DFT results

formula, case, theory, remark, mean length of the stretching bonds [Å]
α-cristobalite SiO2(101) slab bearing 4.9 single silanols (≡Si-OH) per square nanometer of surface, "band of the O-H stretch of OH bonded to Si (3 modes per cell) at the reacting site before the step O-H* + Si(nPr)(OMe)3 → O-Si(nPr)(OMe)2* + MeOH, 1.6 nm² cell", rev-vdW-DF2, -, 0.976
(2×1)-reconstructed Si(100) surface with each dimer atom capped by a single H, "band of the Si-H stretch of SiH bonded to three Si (one mode per cell) at the reacting site after the step Si-H* + HfBr4 → Si-HfBr3* + HBr, 1.2 nm² cell", rev-vdW-DF2, the product may have lower forms, 1.502